Computed values

With r2SCAN+rVV10, we obtain for Li(111) [Im-3m] deposited on Ru(0001) [P6_3/mmc] a work of separation of 2.42 J m⁻², a shortest distance across the interface of 2.45 Å and a Φ(film) − Φ(substrate) of -2.24 eV.
Calculations on Fm-3m Au(100) on Pnma SrCaSi(001), fit 4 with r2SCAN+rVV10 (remark: this method failed a lab check: work of separation) yield a work of separation of 2.30 J m⁻².
Calculations on BaTe3 (P-42_1m, tetragonal) with an estimate of the branch point (r2SCAN+rVV10) yield a charge neutrality level above the VBM of 0.52 eV.
With r2SCAN+rVV10, we obtain for SrF2(111) [Fm-3m] deposited on NaYS2(0001) [R-3m] a work of separation of 0.433 J m⁻², a shortest distance across the interface of 2.37 Å and a potential step due to the interface dipole of 0.943 eV.
Calculations on the ZrSeS/MoTeS vdW heterojunction with r2SCAN+rVV10 with HSE06 band edges yield a CBM of the top layer relative to the bottom layer of -0.116 eV.
With r2SCAN+rVV10, we obtain for SrCl2(111) [Fm-3m] deposited on Si(111) [Fd-3m] a shortest distance across the interface of 2.28 Å.
With r2SCAN+rVV10, we obtain for TaSb2(001) [C2/m] deposited on HfRu(110) [Pm-3m] a work of separation of 3.57 J m⁻², a shortest distance across the interface of 2.53 Å and a Φ(film) − Φ(substrate) of -0.684 eV.
Calculations on the NaLuS2(0001) [R-3m]/Ag2BaGeS4(100) [I-42m] heterojunction with r2SCAN+rVV10 with HSE06 band edges yield a VBM of the film relative to the substrate of 0.448 eV and a CBM of the film relative to the substrate of 2.07 eV.
With r2SCAN+rVV10, we obtain for Na(110) [Im-3m] deposited on Co(0001) [P6_3/mmc] a work of separation of 1.51 J m⁻², a shortest distance across the interface of 2.81 Å and a Φ(film) − Φ(substrate) of -2.04 eV.
Calculations on PtCoO2(01-12) [R-3m] deposited on YF3(010) [Pnma] with r2SCAN+rVV10 (remark: this method failed a lab check: work of separation) yield a work of separation of 0.870 J m⁻².
Calculations on TbN(100) [Fm-3m] deposited on Ge(100) [Fd-3m] with r2SCAN+rVV10 yield a work of separation of 1.11 J m⁻², a shortest distance across the interface of 1.97 Å and a potential step due to the interface dipole of -1.48 eV.
Calculations on CaCN2(01-12) [R-3m] deposited on Ag4SiO4(111) [P4_2/n] with r2SCAN+rVV10 yield a work of separation of 0.890 J m⁻², a shortest distance across the interface of 2.11 Å and a potential step due to the interface dipole of -0.242 eV.